Computed values

According to GGA-PBEsol, Zn₄S₃O in Pm3̄m, no. 221 (remark: doubtful: the cell and its end members may not have kept one structure) has a ΔE_mix vs. Fm3̄m ZnO and Fm3̄m ZnS of 148.4 meV per atom.